First-principles data

Within DFT-HSE06, orthorhombic BaCeO2I in Cmcm is found to have a sizes of the largest moments within atomic spheres (Ce) of 0.92 μB.
Within r2SCAN+rVV10, monoclinic Cm4BCl5 in C2/m is found to have a sizes of spin moments (with spin-orbit coupling, Cm) of 6.50 μB and a sizes of spin moments (with spin-orbit coupling, B) of 0.27 μB.
Within r2SCAN+rVV10, triclinic C16H12O11U in P-1 is found to have an energy above hull of 148 meV/atom, a cohesive energy of 5.49 eV/atom, a density of 2.45 g/cm³ and a formation energy with spin-orbit coupling of -0.773 eV/atom.
Within r2SCAN+U, triclinic Mn3OF8 in P-1 is found to have an other spins edge below the valence band top of 1.29 eV and an other spins edge above the conduction band bottom of 1.94 eV.
Within DFT-r2SCAN, orthorhombic Hf2ZrCu4Si4 in Immm is found to have a permittivity at 633 nm (ε1) of 12 and a permittivity at 633 nm (ε2) of 19.
Within DFT-r2SCAN, SrNi4Ga6 in P-6m2 is found to have an electrons per atom (filled shells, Ni 3d) of 8.9, a band centre from the Fermi level (filled shells, Ni 3d) of -1.96 eV, an electrons per atom (filled shells, Ga 4s) of 1.2, a band centre from the Fermi level (filled shells, Ga 4s) of -6.48 eV, an electrons per atom (filled shells, Ga 4p) of 2.3 and a band centre from the Fermi level (filled shells, Ga 4p) of -3.75 eV.
Within r2SCAN+U+rVV10, tetragonal Cs2TiI5 in I4mm is found to have an electrons per atom (filled shells, Cs 5p) of 6.0, a band centre from the valence band top (filled shells, Cs 5p) of -7.87 eV, an electrons per atom (filled shells, Ti 3d) of 2.6, a band centre from the valence band top (filled shells, Ti 3d) of -1.55 eV, an electrons per atom (filled shells, I 5p) of 5.5 and a band centre from the valence band top (filled shells, I 5p) of -1.79 eV.
Within r2SCAN+rVV10, hexagonal Y3HfBi5 in P63/mcm is found to have an electrons per atom (filled shells, Y 4d) of 2.0, an electrons per atom (filled shells, Hf 5d) of 3.1, a band centre from the Fermi level (filled shells, Hf 5d) of -2.33 eV, an electrons per atom (filled shells, Bi 6s) of 1.7, a band centre from the Fermi level (filled shells, Bi 6s) of -11.15 eV and an electrons per atom (filled shells, Bi 6p) of 3.6.
Within DFT-r2SCAN, rhombohedral SrAg4As2 in R-3m is found to have a resistivity times mean free path along worst axis of 143 ×10⁻¹⁶ Ω m².
hexagonal Ca3PtGa3Ge2 in P-62m was studied in DFT-r2SCAN, where its resistivity times mean free path along worst axis equals 32.7 ×10⁻¹⁶ Ω m².
Within DFT-r2SCAN, Y5Co2In4 in Pbam is found to have a nearest neighbours (Y–Co) of 2.79 Å, a nearest neighbours (Co–In) of 2.82 Å and a nearest neighbours (Y–In) of 3.15 Å.
monoclinic Sr3Mg7Au4 in C2/m was studied in DFT-r2SCAN, where its energy of formation equals -0.52 eV per atom.
Within DFT-r2SCAN, orthorhombic BaMoON2 in C2221 is found to have an energy above hull of 0.0 meV/atom, a cohesive energy of 5.48 eV/atom and a density of 6.41 g/cm³.
tetragonal Ag3SbS4 in I-42m was studied in DFT-r2SCAN, where its bulk over shear modulus equals 4.58, its longitudinal sound speed equals 3.76 km/s, its transverse sound speed equals 1.55 km/s, its mean sound speed equals 1.75 km/s, its Debye temperature equals 180 K and its minimum lattice thermal conductivity equals 0.46 W/(m K).
Within DFT-r2SCAN, orthorhombic Sc4C2Se in Cmcm is found to have a shear modulus of 78.2 GPa, a Young's modulus of 192 GPa, a Poisson ratio of 0.22, a density of 4.16 g/cm³, a hydrostatic bulk modulus of 116 GPa and a universal anisotropy index of 0.16.
Within r2SCAN+rVV10, orthorhombic Cs2TlBr5 in Pnma is found to have a mean electron mass of 0.53 electron masses.